DFT-HSE06 predicts that an In atom occupying a vanadium lattice site in α-TeVO4 (1 in 8) has a lattice parameter along the a axis of 5.144 Å, a length of lattice vector b of 5.036 Å, a unit cell dimension c of 12.65 Å, a mean dopant-site bond length (CN = 6) of 2.147 Å and a relative change in volume per atom of 2.288 %.
DFT-HSE06 predicts that Ag2CuAl2 (space group Imm2) has a DOS near EF (about ±0.4 eV) of 0.265 states/eV per atom.
PET-OMat-S+D3(BJ) (machine-learned potential) predicts that a free-standing 2D crystal of In3GaTe2Se2 (space group Pm) (2 layers) has an energy of cleavage of 0.3 J/m^2.
DFT-PBEsol predicts that the Sc2N(001) surface (space group I4_1/amd) (7.1 Å film) has an electron work function of 2.9 eV.